Computed values

Within r²SCAN molecular dynamics, one impact of a neutral 15 eV Ar atom on Cl-terminated Si(100)-(2×1) (one Cl per dimer atom) (incident along the normal, aimed at a point 0.1 Å from the middle of the widest gap between the top atoms, on a line that passes 1.90 Å from Si 1.2 Å below the top and 0.15 Å from Si 2.5 Å below the top, slab at 0 K, depths below the host's highest atom, negative above it) (remark: the total energy wasn't well conserved; one trajectory, not a mean) is found to have a kinetic energy of the slab (at 533.4 fs) of 2.73 eV and a kinetic energy of the slab (at 575.4 fs) of 2.05 eV.